1. Si2CSn (#160): r²SCAN calculated VBM–CBM gap 0.0 eV
2. Cd2Zn8TeS5Se4 (#6): HSE06@PBE calculated VBM–CBM gap 2.0 eV
3. SiGe (#156), (11-20) surface plane, H-passivated thin film, t = 4.0 Å: PBE VBM depth below vacuum 5.0 eV
4. Sb4S3Se3 (#10), 2D form, number of layers: 3: PBE+D3(BJ) electron affinity χ 5.0 eV